{"formula": "bare TiN(100) surface", "case": "W(CO)6 adsorbed, in-plane cell area 1.16 nm²", "xc": "RPBE//r²SCAN+rVV10", "remark": "not checked against measurements", "adsorption energy for molecular (undissociated) adsorption, negative if favorable [eV]": 0.78}
{"formula": "non-crystalline SiO2 with 4.1 surface OH groups per square nanometer", "case": "MoO2Br2 adsorbed on a full inhibitor layer of (dimethylamino)trimethylsilane (bound by SiMe3(NMe2) + H* → SiC3H9* + C2H7N; 2.8 per nm²), in-plane cell area 1.45 nm²", "xc": "optB88-vdW//r²SCAN+rVV10", "remark": "not checked against measurements; one patch of a glass that a learned potential made; the slab has a lower form", "adsorption energy for molecular (undissociated) adsorption, negative if favorable [eV]": -0.59}
{"formula": "pristine Ru(0001)", "case": "tricarbonyl(2,3-dimethylbutadiene)ruthenium adsorbed on a full inhibitor layer of 3-hexyne (bound by hexyne → C6H9* + ½ H2; 3.2 per nm²), in-plane cell area 1.57 nm²", "xc": "r²SCAN+rVV10", "remark": "not checked against measurements", "adsorption energy for molecular (undissociated) adsorption, negative if favorable [eV]": -0.50}
{"formula": "a-Si3N4 with 4.3 NH2/nm² and 4.3 NH/nm²", "case": "bis(ethylcyclopentadienyl)ruthenium adsorbed on a full inhibitor layer of 2,2,6,6-tetramethyl-3,5-heptanedione (enol) (bound by Hthd + NH2* → C11H19O2* + NH3; 1.7 per nm²), less one molecule per cell,, in-plane cell area 1.16 nm²", "xc": "HSE06-D3(BJ)//r²SCAN+rVV10", "remark": "not checked against measurements; crowded by its periodic images; one patch of a glass that a learned potential made; the reference layer relaxed to a lower form; the slab has a lower form", "adsorption energy for molecular (undissociated) adsorption, negative if favorable [eV]": -1.06}
{"formula": "pristine Cu(111)", "case": "tris(dimethylamino)(methyl)silane adsorbed, in-plane cell area 0.88 nm²", "xc": "rev-vdW-DF2//r²SCAN+rVV10", "remark": "this method missed its lab check on desorption", "adsorption energy for molecular (undissociated) adsorption, negative if favorable [eV]": -0.60}
{"formula": "pristine Mo(110)", "case": "H2 adsorbed on a full inhibitor layer of 3-hexyne (bound by hexyne → C6H9* + ½ H2; 3.3 per nm²), in-plane cell area 1.54 nm²", "xc": "rev-vdW-DF2//r²SCAN+rVV10", "remark": "r2SCAN+rVV10 missed its lab check on layers' densities and losses; the reference surface relaxed to a lower form", "adsorption energy for molecular (undissociated) adsorption, negative if favorable [eV]": -0.07}
{"formula": "non-crystalline Al2O3 with 7.2 surface OH groups per square nanometer", "case": "(dimethylamino)trimethylsilane adsorbed, in-plane cell area 1.11 nm²", "xc": "rev-vdW-DF2//r²SCAN+rVV10", "remark": "not checked against measurements; one patch of a glass that a learned potential made; the slab has a lower form", "adsorption energy for molecular (undissociated) adsorption, negative if favorable [eV]": -1.04}
{"formula": "Cu2O(100) with 5.6 bridging OH/nm² (model of native copper oxide)", "case": "H2O adsorbed on a full inhibitor layer of bis(dimethylamino)dimethylsilane (bound by SiMe2(NMe2)2 + H* → SiC4H12N* + C2H7N; 1.4 per nm²), in-plane cell area 1.43 nm²", "xc": "rev-vdW-DF2//r²SCAN+rVV10", "remark": "r2SCAN+rVV10 missed its lab check on layers' densities and losses", "adsorption energy for molecular (undissociated) adsorption, negative if favorable [eV]": -0.55}
{"formula": "pristine W(110)", "case": "Mo(CO)6 adsorbed on a full inhibitor layer of butylamine (bound by BuNH2 → C4H10N* + ½ H2; 6.1 per nm²), less one molecule per cell,, in-plane cell area 1.48 nm²", "xc": "rev-vdW-DF2//r²SCAN+rVV10", "remark": "not checked against measurements; it binds more strongly between the inhibitors", "adsorption energy for molecular (undissociated) adsorption, negative if favorable [eV]": -0.35}
{"formula": "(0001) surface of wurtzite CoO bearing 5.7 bridging OH groups per square nanometre, representing cobalt native oxide", "case": "tricarbonyl(trimethylenemethane)ruthenium adsorbed on a full inhibitor layer of acetylacetone (enol) (bound by Hacac + OH* → C5H7O2* + H2O; 2.8 per nm²), in-plane cell area 1.40 nm²", "xc": "r²SCAN+rVV10", "remark": "not checked against measurements", "adsorption energy for molecular (undissociated) adsorption, negative if favorable [eV]": -0.59}
{"formula": "amorphous Ta2O5 with 4.7 OH per nm²", "case": "bis(ethylcyclopentadienyl)ruthenium adsorbed, 1.27 nm² cell", "xc": "rev-vdW-DF2//r²SCAN+rVV10", "remark": "not checked against measurements; one patch of a glass that a learned potential made; the slab has a lower form", "adsorption energy for molecular (undissociated) adsorption, negative if favorable [eV]": -1.19}
{"formula": "non-crystalline HfO2 with 6.7 surface OH groups per square nanometer", "case": "MoO2Cl2 adsorbed on a full inhibitor layer of acetylacetone (enol) (bound by Hacac + OH* → C5H7O2* + H2O; 3.3 per nm²), in-plane cell area 1.19 nm²", "xc": "HSE06-D3(BJ)//r²SCAN+rVV10", "remark": "not checked against measurements; one patch of a glass that a learned potential made", "adsorption energy for molecular (undissociated) adsorption, negative if favorable [eV]": -0.79}